compound & case & functional & remark & gallium-71 quadrupolar coupling C_Q [MHz] \\
\hline
amorphous Ga-Zn oxide (Ga:Zn = 2:1) & Ga atom (bonded to 4 O at 1.81 to 1.86 Å), defect-free, quenched sample 6 & r2SCAN with semicore states & such values missed their lab check; a learned potential made the glass & 20.7 \\